DFT results

- SrCoZnP (space group P4/nmm, No. 129): HSE maximum magnitude of the atomic-sphere moment μ(Co) 0.81 μB
- BaCaNiF7 (space group P21/c, No. 14): HSE maximum magnitude of the atomic-sphere moment μ(Ni) 0.85 μB
- C10H16CoO10 (space group P-1): HSE maximum magnitude of the atomic-sphere moment μ(Co) 2.64 μB
- Mg6ZnCrO8 (space group P4/mmm): HSE maximum magnitude of the atomic-sphere moment μ(Cr) 3.19 μB
- KFeRhCl6 (space group P312, No. 149): HSE maximum magnitude of the atomic-sphere moment μ(Fe) 3.62 μB
- ZrSi64 (space group P-43m, No. 215): HSE maximum magnitude of the atomic-sphere moment μ(Zr) 0.54 μB
- SrCoO3 (space group C2221, No. 20): HSE maximum magnitude of the atomic-sphere moment μ(Co) 0.97 μB; vs lab value: SrCoO3 (cubic perovskite, Pm-3m): ordered moment 2.5 μB (single crystal, for Co, high-pressure synthesis)
- C22H16Cl2CuN8O8 (space group P-1, No. 2): HSE maximum magnitude of the atomic-sphere moment μ(Cu) 0.73 μB
- CaMg30NiO32 (space group P4/mmm, No. 123): HSE maximum magnitude of the atomic-sphere moment μ(Ni) 1.71 μB
- NiAuO2 (space group P63/mmc, No. 194): HSE maximum magnitude of the atomic-sphere moment μ(Ni) 1.41 μB, maximum magnitude of the atomic-sphere moment μ(Au) 0.17 μB
- Sr2MnPdO6 (space group R-3m, No. 166): HSE maximum magnitude of the atomic-sphere moment μ(Mn) 2.61 μB
- NiCo16FeS16 (space group P4/mmm, No. 123): HSE maximum magnitude of the atomic-sphere moment μ(Co) 2.03 μB, maximum magnitude of the atomic-sphere moment μ(Ni) 1.37 μB, maximum magnitude of the atomic-sphere moment μ(Fe) 0.27 μB, maximum magnitude of the atomic-sphere moment μ(S) 0.18 μB
- CaNiF4 (space group C2/c): HSE maximum magnitude of the atomic-sphere moment μ(Ni) 1.73 μB
- Ra4AcIr3O12 (space group C2/m, No. 12): HSE maximum magnitude of the atomic-sphere moment μ(Ir) 0.62 μB, maximum magnitude of the atomic-sphere moment μ(O) 0.13 μB
- LaAg2IrO6 (space group P21/c, No. 14): HSE maximum magnitude of the atomic-sphere moment μ(Ir) 0.89 μB, maximum magnitude of the atomic-sphere moment μ(O) 0.15 μB
- NaCuNi2F8 (space group Cmmm, No. 65): HSE maximum magnitude of the atomic-sphere moment μ(Ni) 1.71 μB, maximum magnitude of the atomic-sphere moment μ(Cu) 1.25 μB